First-principles data

With rev-vdW-DF2, we obtain for Al3 B5 N8 (space group Imm2, orthorhombic) (external pressure of 1.5 GPa) (remark: doubtful) a hole effective mass m_h* harmonically averaged over directions of 1.149 m_e.
Calculations on GeBi3SbTe7 (space group P3m1) (-1.5% biaxial strain in the (0001) plane) with DFT-LDA (remark: doubtful) yield an effective mass of electrons of 0.11 m_e.
With DFT (PBEsol), we obtain for Mo1 W1 (space group Cmmm, orthorhombic) a volume of 16 Å^3/atom.
Calculations on Ge3S2Te (space group P-3m1) with DFT-LDA yield a Voigt–Reuss–Hill shear modulus of 52.84 GPa, an E_VRH of 126.1 GPa, an elastic stiffness constant C11 of 135.3 GPa, an elastic stiffness constant C12 of 29.81 GPa, an elastic stiffness constant C13 of 43.80 GPa and an elastic stiffness constant C33 of 111.9 GPa.
Calculations on Al1 Au1 O2 (space group P3m1, trigonal) with r2SCAN meta-GGA yield an average band velocity magnitude at E_F of 1.477 10⁵ m/s.
Calculations on Ga1 In3 Se4 (space group Pm, monoclinic) with PET-MAD-S 1.6+D3(BJ) (machine-learned potential) (remark: without LO-TO splitting) yield a highest phonon wavenumber at q = 0 (without LO–TO splitting) of 261 cm^-1.
Calculations on Ir3 La1 (space group R-3m, rhombohedral) (+1.6% biaxial strain parallel to (0001), zero out-of-plane strain) with PET-MAD-S 1.6 (machine-learned potential) yield an energy relative to the unstrained structure of 9.632 meV/atom and a ⟨σ_∥⟩ (tension positive) of 5.054 GPa.
Calculations on S4 Sn1 Zr1 (space group P3m1, trigonal) (in the TiSnS4 lattice) with PBE+D3(BJ) yield a theoretical band-gap energy of 0.6 eV.
With PET-OMat-S (machine-learned potential), we obtain for CuCoAl2 (space group Fm-3m) a B_0 of 145 GPa.
With SevenNet-0 (machine-learned potential), we obtain for Al8 Cu1 Ir2 Ni1 (space group C222, orthorhombic) a volume of 15 Å^3/atom.
With r2SCAN meta-GGA, we obtain for RuSi2 (space group Fm-3m) a lowest zone-center optical phonon frequency (negative if imaginary) of 263.1 cm^-1.
Calculations on CsScCl4 (space group P42/nmc) (+2% biaxial strain in the (001) plane) with DFT (PBEsol) (remark: doubtful) yield an effective mass of electrons of 4.07 m_e.
With DFT (PBEsol), we obtain for Ca2 O6 Ru1 Ta1 (space group P4/mmm, tetragonal) a formation energy of -2.5 eV/atom.
With rVV10, we obtain for Ge1 N8 Si4 Zr1 (space group Pm, monoclinic) a theoretical direct band gap of 2.611 eV.
Calculations on Al1 Ga5 N6 (space group Cm, monoclinic) with PET-OMAD-S+D3(BJ) (machine-learned potential) yield a Voigt–Reuss–Hill shear modulus of 103.1 GPa, an E_VRH of 262.5 GPa, a Poisson's ratio ν_H in the Hill approximation of 0.273, a hardness (Vickers, empirical estimate) of 15.57 GPa, a polycrystalline longitudinal sound velocity of 7.568 km s⁻¹ and a polycrystalline transverse sound velocity of 4.230 km s⁻¹.
With GFN1-xTB (tight binding), we obtain for Al3 As1 P2 (space group P3m1, trigonal) (uniaxially strained by -1% along [0001]) an energy relative to the unstrained structure of 0.835 meV/atom and a longitudinal stress in uniaxial tension (+) or compression (−) of -1.249 GPa.